DFT results

Q: What does transition-state theory on PBEsol give for a lone tungsten adatom on a pseudomorphic Pt monolayer film on Ir(111) (remark: not checked against measurements; the added element's arrangement is assumed; the prefactor is assumed, and may be tenfold off)?
A: The jump rate per path along the easiest diffusion direction at 25 °C is 6.4e+06 s⁻¹, the jump rate per path along the easiest diffusion direction at 100 °C is 1.3e+08 s⁻¹, the jump rate per path along the easiest diffusion direction at 250 °C is 4.2e+09 s⁻¹ and the jump rate per path along the easiest diffusion direction at 400 °C is 3.1e+10 s⁻¹.

Q: What does transition-state theory on RPBE with r²SCAN+rVV10's prefactor give for one adsorbed V atom on an Al(111) substrate (remark: the same calculation in r2SCAN+rVV10 missed its lab check on barriers)?
A: The jump rate per path along the easiest diffusion direction at 25 °C is 1e+11 s⁻¹.

Task: estimate the transition-state theory on r²SCAN+rVV10 with PBEsol's prefactor result for a C monomer on Rh(110) (remark: this method missed its lab check on barriers; the slab's magnetism may be an artefact).
Answer: jump rate per path along the easiest diffusion direction at 25 °C 0.28 s⁻¹, jump rate per path along the easiest diffusion direction at 100 °C 160 s⁻¹, jump rate per path along the easiest diffusion direction at 250 °C 230000 s⁻¹ and jump rate per path along the easiest diffusion direction at 400 °C 1.3e+07 s⁻¹

Task: estimate the transition-state theory on r²SCAN+rVV10 result for a single W adatom on two layers of pseudomorphic Re on Ru(0001) (remark: not checked against measurements; the added element's arrangement is assumed).
Answer: jump rate per path along the easiest diffusion direction at 25 °C 300000 s⁻¹, jump rate per path along the easiest diffusion direction at 100 °C 7.2e+06 s⁻¹, jump rate per path along the easiest diffusion direction at 250 °C 2.6e+08 s⁻¹ and jump rate per path along the easiest diffusion direction at 400 °C 2e+09 s⁻¹

Q: What does transition-state theory on rev-vdW-DF2 give for an adsorbed Ge monomer on Si(100)-(2×1) with one H at each end of every surface dimer (remark: the same calculation in r2SCAN+rVV10 missed its lab check on barriers; the prefactor is assumed, and may be tenfold off)?
A: The jump rate per path along the easiest diffusion direction at 25 °C is 1.8e-06 s⁻¹, the jump rate per path along the easiest diffusion direction at 100 °C is 0.012 s⁻¹, the jump rate per path along the easiest diffusion direction at 250 °C is 290 s⁻¹ and the jump rate per path along the easiest diffusion direction at 400 °C is 86000 s⁻¹.

Q: What does transition-state theory on r²SCAN+rVV10 with PBEsol's prefactor give for an Y monomer on Pd(111) (remark: this method missed its lab check on barriers; the slab's magnetism may be an artefact; only a scale, as the barrier is under 3 kT)?
A: The jump rate per path along the easiest diffusion direction at 250 °C is 1.8e+11 s⁻¹ and the jump rate per path along the easiest diffusion direction at 400 °C is 3e+11 s⁻¹.

Q: What does transition-state theory on PBEsol give for an Au monomer on Hf(0001) (remark: the same calculation in r2SCAN+rVV10 missed its lab check on barriers)?
A: The jump rate per path along the easiest diffusion direction at 25 °C is 3.3e+08 s⁻¹, the jump rate per path along the easiest diffusion direction at 100 °C is 1.8e+09 s⁻¹, the jump rate per path along the easiest diffusion direction at 250 °C is 1.2e+10 s⁻¹ and the jump rate per path along the easiest diffusion direction at 400 °C is 3.4e+10 s⁻¹.

Task: estimate the transition-state theory on r²SCAN+rVV10 result for a single In adatom on Mo(211) (remark: this method missed its lab check on barriers; the slab's magnetism may be an artefact).
Answer: jump rate per path along the easiest diffusion direction at 25 °C 3.3e+07 s⁻¹, jump rate per path along the easiest diffusion direction at 100 °C 3e+08 s⁻¹, jump rate per path along the easiest diffusion direction at 250 °C 3.6e+09 s⁻¹ and jump rate per path along the easiest diffusion direction at 400 °C 1.4e+10 s⁻¹

Q: What does transition-state theory on r²SCAN+rVV10 give for a Si monomer on Ag(100) (remark: this method missed its lab check on barriers)?
A: The jump rate per path along the easiest diffusion direction at 25 °C is 0.0017 s⁻¹, the jump rate per path along the easiest diffusion direction at 100 °C is 2.2 s⁻¹, the jump rate per path along the easiest diffusion direction at 250 °C is 7900 s⁻¹ and the jump rate per path along the easiest diffusion direction at 400 °C is 740000 s⁻¹.

Q: What does transition-state theory on r²SCAN+rVV10 give for a single Rh adatom supported on a WS₂ monolayer sheet (remark: this method missed its lab check on barriers)?
A: The jump rate per path along the easiest diffusion direction at 25 °C is 0.65 s⁻¹, the jump rate per path along the easiest diffusion direction at 100 °C is 260 s⁻¹, the jump rate per path along the easiest diffusion direction at 250 °C is 250000 s⁻¹ and the jump rate per path along the easiest diffusion direction at 400 °C is 1.1e+07 s⁻¹.

Task: estimate the transition-state theory on RPBE with PBEsol's prefactor result for a single molybdenum adatom on Cu(111) whose surface layer is a quarter Cr (remark: not checked against measurements; the search for paths was incomplete; functionals disagree on its spin; the added element's arrangement is assumed).
Answer: jump rate per path along the easiest diffusion direction at 25 °C 0.17 s⁻¹, jump rate per path along the easiest diffusion direction at 100 °C 72 s⁻¹, jump rate per path along the easiest diffusion direction at 250 °C 73000 s⁻¹ and jump rate per path along the easiest diffusion direction at 400 °C 3.4e+06 s⁻¹

Q: What does transition-state theory on RPBE give for a single Hf adatom on TiN(111) with 1 ML of O occupying the sites of the next N layer (remark: the same calculation in r2SCAN+rVV10 missed its lab check on barriers; an idealized termination; the prefactor is assumed, and may be tenfold off)?
A: The jump rate per path along the easiest diffusion direction at 25 °C is 2.4e-07 s⁻¹, the jump rate per path along the easiest diffusion direction at 100 °C is 0.0024 s⁻¹, the jump rate per path along the easiest diffusion direction at 250 °C is 95 s⁻¹ and the jump rate per path along the easiest diffusion direction at 400 °C is 36000 s⁻¹.

Q: What does transition-state theory on rev-vdW-DF2 with r²SCAN+rVV10's prefactor give for a single S adatom on bare NiAl(110) (remark: the same calculation in r2SCAN+rVV10 missed its lab check on barriers)?
A: The jump rate per path along the easiest diffusion direction at 25 °C is 3100 s⁻¹, the jump rate per path along the easiest diffusion direction at 100 °C is 210000 s⁻¹, the jump rate per path along the easiest diffusion direction at 250 °C is 2.5e+07 s⁻¹ and the jump rate per path along the easiest diffusion direction at 400 °C is 3.6e+08 s⁻¹.

Q: What does transition-state theory on PBEsol with r²SCAN+rVV10's prefactor give for a single Re adatom on Ta(110) (remark: the same calculation in r2SCAN+rVV10 missed its lab check on barriers)?
A: The jump rate per path along the easiest diffusion direction at 25 °C is 0.0024 s⁻¹, the jump rate per path along the easiest diffusion direction at 100 °C is 2.4 s⁻¹, the jump rate per path along the easiest diffusion direction at 250 °C is 6200 s⁻¹ and the jump rate per path along the easiest diffusion direction at 400 °C is 490000 s⁻¹.

Q: What does transition-state theory on RPBE with r²SCAN+rVV10's prefactor give for a Na monomer on Zn(0001) (remark: the same calculation in r2SCAN+rVV10 missed its lab check on barriers; a barrier under about 0.01 eV isn't resolved; only a scale, as the barrier is under 3 kT)?
A: The jump rate per path along the easiest diffusion direction at 25 °C is 1.3e+12 s⁻¹, the jump rate per path along the easiest diffusion direction at 100 °C is 1.3e+12 s⁻¹, the jump rate per path along the easiest diffusion direction at 250 °C is 1.3e+12 s⁻¹ and the jump rate per path along the easiest diffusion direction at 400 °C is 1.3e+12 s⁻¹.

Q: What does transition-state theory on r²SCAN+rVV10 give for Co/Au(111) (single adatom, 3% biaxial tensile strain) (remark: not checked against measurements; only a scale, as the barrier is under 3 kT)?
A: The jump rate per path along the easiest diffusion direction at 250 °C is 3e+11 s⁻¹ and the jump rate per path along the easiest diffusion direction at 400 °C is 5.1e+11 s⁻¹.

Task: estimate the transition-state theory on PBEsol with r²SCAN+rVV10's prefactor result for a single Ni adatom on Pt(100) (remark: the same calculation in r2SCAN+rVV10 missed its lab check on barriers).
Answer: jump rate per path along the easiest diffusion direction at 25 °C 4.5e-06 s⁻¹, jump rate per path along the easiest diffusion direction at 100 °C 0.018 s⁻¹, jump rate per path along the easiest diffusion direction at 250 °C 230 s⁻¹ and jump rate per path along the easiest diffusion direction at 400 °C 45000 s⁻¹

Q: What does transition-state theory on PBEsol give for a N monomer on W(211) (remark: the same calculation in r2SCAN+rVV10 missed its lab check on barriers)?
A: The jump rate per path along the easiest diffusion direction at 25 °C is 0.12 s⁻¹, the jump rate per path along the easiest diffusion direction at 100 °C is 75 s⁻¹, the jump rate per path along the easiest diffusion direction at 250 °C is 120000 s⁻¹ and the jump rate per path along the easiest diffusion direction at 400 °C is 6.9e+06 s⁻¹.

Task: estimate the transition-state theory on r²SCAN+rVV10 result for a single Sb adatom supported on a MoSe₂ monolayer sheet (remark: this method missed its lab check on barriers; only a scale, as the barrier is under 3 kT).
Answer: jump rate per path along the easiest diffusion direction at 25 °C 2.7e+11 s⁻¹, jump rate per path along the easiest diffusion direction at 100 °C 3.2e+11 s⁻¹, jump rate per path along the easiest diffusion direction at 250 °C 3.8e+11 s⁻¹ and jump rate per path along the easiest diffusion direction at 400 °C 4.1e+11 s⁻¹